Calculated properties

| Crystal | Symmetry | Case | Method | Volume [Å³ per atom] |
|---|---|---|---|---|
| CrRu3Al2 | #65 | - | GGA-PBEsol | 12.9 |
| Mg4Rh2PtAu | #166 | biaxial ε∥ = -1%, (0001) plane | PET-OMAD-S (machine-learned potential) | 15.0 |